Computed values

crystal & symmetry & method & magnetization M [μ_B/atom] \\
\hline
Ni3Co2 & Cmmm & AM05 & 1.0 \\